Calculated properties

the elementary step HCOOH* → CHOH* + O* on PF3-covered Ru(0001) with 2.9 preadsorbed PF3 per nm² (supercell area of 1.02 nm²) was studied in harmonic transition-state theory on optB88-vdW//rev-vdW-DF2 (remark: the same calculation in rev-vdW-DF2 missed its lab check on clean surfaces' barriers; any barrier to entering the layer is left out), where its log₁₀ of the reaction probability per gas-surface collision at 300 °C, without blocking by the layer equals -2.9.